* ordered AlP₀.₄Sb₀.₆ in Imm2, neutral P-on-Sb antisite defect (P(Sb)) (site 1 of 2), 30 atoms per supercell: MGGAC computed largest Eg near the Fermi energy 1.301 eV, computed energy separation between the highest filled and lowest empty states 1.301 eV
* BaPd₂Ga in Pmmn: r2SCAN-L DOS near EF (about ±0.2 eV) 0.372 states/eV per atom
* LaYNiCu in F-43m: optB88-vdW (remark: doubtful: it includes the strain energy of another functional's geometry) E_form -0.2 eV per atom
* ScIn₂GaAl₃N₇ in Cm: MS0 (remark: doubtful: it includes the strain energy of another functional's geometry) mixing enthalpy with respect to Cm ScGa₃Al₃N₇ and Cm ScIn₃Al₃N₇ 4.216 meV atom⁻¹
* AsS in P2₁2₁2₁, neutral As self-interstitial (Asᵢ), 32-atom simulation cell, As-rich chemical potentials: r2SCAN+D3(BJ) (remark: doubtful: it includes the strain energy of another functional's geometry) defect formation energy 0.9 eV
* body-centered cubic Na (111), 14.5 Å thick film: HSE06 (remark: doubtful: the k-mesh, or the interpolation on it, may be too coarse) work function Φ 2.6 eV; vs experimental value: Na (Im-3m): work function = 2.7 eV (polycrystal)
* AlB2N3, sheet: HISS electron affinity χ 1.2 eV
* HfWO4, (100) film, about 10 Å thick ({110} on the underlying tetragonal axes), with S for the outermost O: MGGAC DOS near EF (about ±0.2 eV) 0.464 states/eV per atom
* Ni₆Cu₂SnPb₁₁ in Pm: HSE06 DOS near EF (about ±0.4 eV) 0.401 states/eV per atom
* Cu3AsS4 in P-43m: BEEF-vdW DOS near EF (about ±0.4 eV) 0.395 states/eV per atom
* Sc₁₂CuIn₃ in P4/mmm, Pb substituting for In (Pb(In)) (site 1 of 2), substitution level 1/6: PBEsol (remark: doubtful) DOS near EF (about ±0.4 eV) 1.264 states/eV per atom, net spin magnetisation per cell 9.472 μ_B
* ordered Ba₀.₂₅Sr₀.₇₅S (110) in P4/mmm, 15.2 Å thick film: HSE06 computed electronic band gap 3.3 eV